DFT results

Cu3P4S3Br3 (Pnma, no. 62), phosphorus monovacancy, direct coordinates 0.35 0.25 0.56, Wyckoff symbol 4c
functional: HSE06
remark: further charges may be stable
acceptor level (0/-) above E_v: 0.72 eV
acceptor level (0/-) below E_c: 1.98 eV

ZrSi2O6 (C2/c, no. 15), interstitial zirconium
functional: r2SCAN with HSE06 band edges
E_ZPL (hole capture, initial charge +2): 3.86 eV
Franck–Condon relaxation energy on hole trapping by the +2 charge state: 0.97 eV
mean phonon energy ħω for hole capture at q = +2: 71 meV
lower limit of the Huang-Rhys parameter for hole capture at q = +2: 13.6
classical NMP hole-capture barrier (initial charge state +2): 2.17 eV
PL band maximum ħω_max for radiative capture of a VBM hole in charge state +2: 2.90 eV

Zn2GaO2N (Cmc21, no. 36), nitrogen on the oxygen site
functional: r2SCAN with HSE06 band edges
acceptor level (0/-) above E_v: 1.34 eV
acceptor level (0/-) below E_c: 1.30 eV

Ni0.75Mn0.25O (Fm-3m), random alloy
functional: r2SCAN+U
average volume per atom: 9.6 Å³ per atom